Calculations on monoclinic PbMg15Te8S8 [C2, no. 5] with HSEsol yield a mean atomic volume of 28 Å^3/atom.
Calculations on the (10-1) surface of Ta4Nb2C5 [C2/m] with r2SCAN meta-GGA yield a work function φ of 3.6 eV.
Calculations on triclinic NpH3CPO5 [P-1, no. 2] with r²SCAN+rVV10 yield a crystal density of 4.21 g/cc, an energy relative to the most stable decomposition products of 210 meV/atom and a cohesive energy (E_coh) of 5.22 eV atom⁻¹.
Calculations on the (10-14) surface of LiIn(CO3)2 [R-3] with r2SCAN meta-GGA yield a surface formation energy of 0.6 J m⁻².